| Crystal | System | Functional | Remark | O 1s BE shift vs. mean O BE of the defect-free film [eV] |
|---|---|---|---|---|
| amorphous phase of InGaZnO$_4$ (3 K/ps quench) | O atom (neighbours Zn at 1.91 Å (which has 4 O), Zn at 1.93 Å (5 O), In at 2.10 Å (5 O); 3.64 Å from the defect) at an O vacancy holding one H (charge +1; as H on metal; the missing O was bonded to 2 In, 1 Ga and 1 Zn; nearest metals In at 2.1 Å, Zn at 2.2 Å, Ga at 2.2 Å, In at 2.8 Å and Ga at 3.3 Å) | LAK ΔSCF on r2SCAN geometries | not checked against measurements; a learned potential made the glass; includes a lasting rearrangement of the glass; without the cell's charged background, about 0.2 eV higher per unit of positive charge | -1.21 |